- NbNiB2 [Pnma]: r2SCAN meta-GGA theoretical density 7.52 g/cm3, energy relative to the most stable decomposition products -34 meV atom⁻¹, E_coh 6.54 eV/atom, electronic DOS g(EF) 0.23 per eV per atom
- Mg2CdZn2Se5 [I-4m2]: r²SCAN+rVV10 theoretical density 4.56 g/cm3, energy relative to the most stable decomposition products 21 meV atom⁻¹, E_coh 3.22 eV/atom
- SrCuSF [P4/nmm]: r2SCAN meta-GGA theoretical density 5.01 g/cm3, energy relative to the most stable decomposition products -17 meV atom⁻¹, E_coh 4.69 eV/atom
- Li2In2GeSe6 [Cc]: r²SCAN+rVV10 theoretical density 4.62 g/cm3, energy relative to the most stable decomposition products 4 meV atom⁻¹, E_coh 3.43 eV/atom; vs experiment: density 4.642 g/cm³ (monoclinic, X-ray density)
- Ba15CaHf16O48 [Cm]: r²SCAN0 theoretical density 8.27 g/cm3, energy relative to the most stable decomposition products 11 meV atom⁻¹
- Al32PN31 [P-43m]: r2SCAN meta-GGA theoretical density 3.23 g/cm3, energy relative to the most stable decomposition products 65 meV atom⁻¹, E_coh 5.71 eV/atom
- PtTe2 (platinum ditelluride) [R-3m], without spin polarization: r²SCAN+D4 theoretical density 9.12 g/cm3, electronic DOS g(EF) 0.229 per eV per atom; vs experiment: PtTe2 (CdI2 type, P-3m1): density 9.8 g/cm³ (single crystal, slightly Pt-deficient, trace S, hydrostatic weighing)
- CuAlSeS [I2_12_12_1]: r2SCAN meta-GGA theoretical density 4.20 g/cm3, energy relative to the most stable decomposition products 9 meV atom⁻¹, E_coh 4.10 eV/atom
- As2SeS2 [R-3m]: r²SCAN+D4 theoretical density 4.55 g/cm3, energy relative to the most stable decomposition products 127 meV atom⁻¹
- WMoC2 [Pmm2]: r2SCAN meta-GGA theoretical density 12.11 g/cm3, energy relative to the most stable decomposition products 1 meV atom⁻¹, electronic DOS g(EF) 0.17 per eV per atom
- Zr2CSe MAX phase [P63/mmc]: r²SCAN+rVV10 theoretical density 6.93 g/cm3, energy relative to the most stable decomposition products -111 meV atom⁻¹, E_coh 7.02 eV/atom, electronic DOS g(EF) 0.17 per eV per atom
- Sc3TeS [Pnma]: r2SCAN meta-GGA theoretical density 4.68 g/cm3, energy relative to the most stable decomposition products 29 meV atom⁻¹, E_coh 4.84 eV/atom, electronic DOS g(EF) 0.66 per eV per atom
- Ag40Au15Hg [P1]: r2SCAN meta-GGA theoretical density 12.70 g/cm3, energy relative to the most stable decomposition products 12 meV atom⁻¹, E_coh 3.02 eV/atom, electronic DOS g(EF) 0.25 per eV per atom
- NdIO5 [C2/c]: r2SCAN meta-GGA theoretical density 5.67 g/cm3, energy relative to the most stable decomposition products 50 meV atom⁻¹
- Ti3Ge [P4_2/n]: r2SCAN meta-GGA theoretical density 5.33 g/cm3, energy relative to the most stable decomposition products 6 meV atom⁻¹, E_coh 4.98 eV/atom, electronic DOS g(EF) 0.62 per eV per atom
- Cu3AsS4 [Pmn2_1]: r²SCAN+rVV10 theoretical density 4.58 g/cm3, energy relative to the most stable decomposition products 25 meV atom⁻¹, E_coh 3.76 eV/atom; vs experiment: density 4.37 g/cm³ (enargite)